compound, space group, system, method, remark, work function [eV]
Hf6ZnSn2, -, "(10-10) film, about 13 Å thick (on the ordered crystal's own axes), with Sb for the outermost Sn", DFT-r2SCAN, -, 3.94
(10-11)-oriented Au3In3Sn surface, "R-3, no. 148", 13.1 Å thick film, MVS, -, 4.30
LaPt, -, "film with its surfaces parallel to the (110) planes, thickness t ≈ 13 Å", HISS, -, 3.17
(100)-oriented Fe5Ga surface, "C2/m, no. 12", 13.8 Å thick film, DFT-HSE06, -, 3.84
(111)-oriented Ir6Al2B surface, "Fm-3m, no. 225", 18.1 Å thick film, rMS-RPBEl, -, 5.31
(110)-oriented Co3Cu2Al8 surface, "Cmmm, no. 65", 6.5 Å thick film, DFT (LDA), -, 4.29
(10-10)-oriented Y3IrPd2Al3 surface, "P-62m, no. 189", 18.1 Å thick film, DFT-HSE06, -, 2.96
(010)-oriented ScSbTe surface, "Pnma, no. 62", 4.0 Å thick film, optB88-vdW, -, 4.53
(11-20)-oriented Cs2TcF6 surface, "P-3m1, no. 164", 12.4 Å thick film, vdW-DF3-opt2, -, 4.23
(100)-oriented Nb3Si2 surface, "P4/mbm, no. 127", 10.1 Å thick film, DFT-r2SCAN, -, 4.28
(100)-oriented Pt4In surface, "I4/m, no. 87", 12.5 Å thick film, DFT-r2SCAN, -, 5.04
(100)-oriented orthorhombic FeS2 surface, -, 11.0 Å thick film, DFT-PBEsol, -, 4.74
Bi2Se2Te, -, "P-on-Se substitution (6-fold site) in a sheet, sublattice concentration 1/14", DFT (LDA), doubtful, 5.58
LaIrAs2, -, "film with its surfaces parallel to the (11-20) planes, thickness ≈ 10 Å, indices referred to the ordered cell, Ce substituted for the outermost La", DFT-PBEsol, -, 3.91
(010)-oriented NbMoAl6 surface, "C2/m, no. 12", 5.8 Å thick film, DFT-PBEsol, -, 4.45
(11-20)-oriented ScPdGa surface, "P-6m2, no. 187", 13.1 Å thick film, HSEsol, -, 4.45
(110)-oriented AuSb surface, "Fm-3m, no. 225", 8.0 Å thick film, DFT-r2SCAN, -, 4.77
La2Au2Ga, P4/mbm, "(100) surface, 15.7 Å film", r2SCAN+SOC, -, 3.05
(100)-oriented Ti2Al surface, "Pnma, no. 62", 10.2 Å thick film, DFT-r2SCAN, -, 3.73
(100)-oriented La5PSe4 surface, "I4/mmm, no. 139", 8.5 Å thick film, r2SCAN+rVV10, -, 2.42
(0001)-oriented MoRu2 surface, "P63/mmc, no. 194", 6.5 Å thick film, DFT (LDA), -, 5.06
(10-10)-oriented Y4Zn3Al surface, "R-3m, no. 166", 7.2 Å thick film, r2SCAN+D3(BJ), -, 3.34
(010)-oriented VCr5 surface, "Cmmm, no. 65", 18.0 Å thick film, vdW-DF3-opt1, -, 5.00
(100)-oriented Ge11C surface, "C2, no. 5", 4.1 Å thick film, DFT-HSE06, doubtful, 4.58